CH2CHNCCH2 on the Co/Si-terminated (110) surface of CoSi2 by rev-vdW-DF2 (remark: the surface itself rearranges) => shortest bond from adsorbate C to surface Si 1.91 Å, shortest bond from adsorbate N to surface Co 1.98 Å, longest C-C bond length within the adsorbate 1.52 Å, longest C-N bond length within the adsorbate 1.48 Å
CN adsorbed on Ru/Si-terminated CsCl-type RuSi(110) precovered with 14.4 Si per nm², supercell area of 0.97 nm² by rev-vdW-DF2 (remark: the surface itself rearranges; an adsorbed state may be short-lived) => shortest bond from adsorbate C to surface Si 1.86 Å, C-N bond length within the adsorbate 1.17 Å
CO on Si-precovered (13.7 nm⁻²), Si-terminated NbSi2(10-12), supercell area of 1.53 nm² by rev-vdW-DF2 (remark: the surface itself rearranges; the layer has a lower arrangement that the search missed) => shortest bond from adsorbate C to surface Si 1.89 Å, shortest bond from adsorbate O to surface Si 1.70 Å, C-O bond length within the adsorbate 1.42 Å
Cp adsorbed on Si-terminated NiSi2(111) precovered with 5.2 CH3 per nm², supercell area of 1.15 nm² by rev-vdW-DF2 => shortest bond from adsorbate C to surface Si 1.98 Å, longest C-C bond length within the adsorbate 1.49 Å
CH3/RhSi(011) (MnP-type, b < a < c setting, Si-terminated) with 12.6 Si/nm² preadsorbed, supercell area of 1.58 nm² by rev-vdW-DF2 (remark: the search may have missed a lower arrangement of the layer) => shortest bond from adsorbate C to surface Si 1.89 Å, C-H bond length within the adsorbate 1.10 Å
CH2CHCHC/HfSi(210) (Si termination, lattice parameters b < c < a) by rev-vdW-DF2 => shortest bond from adsorbate C to surface Si 1.91 Å, shortest bond from adsorbate C to surface Hf 2.21 Å, longest C-C bond length within the adsorbate 1.44 Å, longest C-H bond length within the adsorbate 1.10 Å